Simulation summary

Crystal; Space group; System; Theory; Result
3R-WS2; R3m; -1% biaxial strain in the (10-10) plane; optB88-vdW; minimum optical phonon frequency ω_min at the Γ point (imaginary modes negative) 290.2 cm-1
rhombohedral B2NP; No. 160; +2% biaxial strain parallel to (0001); SevenNet-0 (machine-learned potential); minimum optical phonon frequency ω_min at the Γ point (imaginary modes negative) 266.2 cm-1
cubic SnTiBa2O6; No. 225; -; DFT (PBEsol); "minimum optical phonon frequency ω_min at the Γ point (imaginary modes negative) 123.8 cm-1; relative permittivity εr (electronic contribution, averaged over directions) 5.332"
ZrHfS2Se2; -; nanosheet; DFT (PBE); minimum optical phonon frequency ω_min at the Γ point (imaginary modes negative) 52.43 cm-1
anatase (TiO2); -; uniaxially strained by +2% along [001], zero transverse strain; DFT-LDA; minimum optical phonon frequency ω_min at the Γ point (imaginary modes negative) 152.9 cm-1
fluorite-type CoSi2; No. 225; -; DFT (PBEsol); minimum optical phonon frequency ω_min at the Γ point (imaginary modes negative) 340.2 cm-1
Mg4PI5; P-62m; -; DFT (PBE); "minimum optical phonon frequency ω_min at the Γ point (imaginary modes negative) -129.8 cm-1; relative permittivity εr (electronic contribution, averaged over directions) 4.519; direction-averaged n(0) 2.126"
Ba3BPO3; P63/mmc; +2% biaxial strain in the (0001) plane, other dimensions held; r2SCAN meta-GGA; "minimum optical phonon frequency ω_min at the Γ point (imaginary modes negative) 43.56 cm-1; relative permittivity εr (electronic contribution, averaged over directions) 4.677; direction-averaged n(0) 2.163"
rhombohedral VGaC2; No. 160; -; DFT (PBE); minimum optical phonon frequency ω_min at the Γ point (imaginary modes negative) 154.5 cm-1
tetragonal Al4Sr; No. 139; +0.8% biaxial strain parallel to (100); DFT (PBEsol); minimum optical phonon frequency ω_min at the Γ point (imaginary modes negative) 65.27 cm-1
trigonal AlGaNP; No. 156; -; DFT (PBE); minimum optical phonon frequency ω_min at the Γ point (imaginary modes negative) 133.1 cm-1
zincblende InP; -; [110]–[001] shear strain: +1.2%; r2SCAN meta-GGA; minimum optical phonon frequency ω_min at the Γ point (imaginary modes negative) 294.7 cm-1